First-principles data

| crystal | symmetry | case | functional | result |
|---|---|---|---|---|
| MoAsBr | R3m | under an applied pressure of 2 GPa | PBEsol0 | calculated smallest direct gap 2.069 eV |
| PtHf₄Si₃ | Pm | - | DFT (LDA) | density of states within about 0.2 eV of the Fermi level 0.589 states/eV per atom |